First-principles data

Formula & System & Theory & Remark & Result \\
\hline
amorphous In-Ga-Zn oxide (In:Ga:Zn = 3:1:1) & O atom (bonded to 4 In; 2.64 Å from the defect) at an O vacancy holding one H (charge +1; as H on metal; the missing O was bonded to 4 In; nearest metals In at 2.1 Å, In at 2.3 Å, In at 2.3 Å, In at 2.5 Å and In at 3.1 Å) & HSE06 on r2SCAN geometries & such values missed their lab check; a learned potential made the glass & ¹⁷O quadrupole coupling constant (C_Q) 2.83 MHz \\
non-crystalline In-Ga oxide of metal composition In:Ga = 1:5 & O atom (bonded to 1 In and 2 Ga; 3.11 Å from the defect) at interstitial H (charge -1; as a hydroxyl; nearest metals Ga at 2.6 Å, In at 2.7 Å, Ga at 2.8 Å, Ga at 3.1 Å and Ga at 3.2 Å) & r2SCAN & such values missed their lab check; a learned potential made the glass; metals trap two of the electrons, and in HSE06 such forms are almost never as stable as charge +1; includes a lasting rearrangement of the glass & ¹⁷O quadrupole coupling constant (C_Q) 4.34 MHz; η_Q 0.68 \\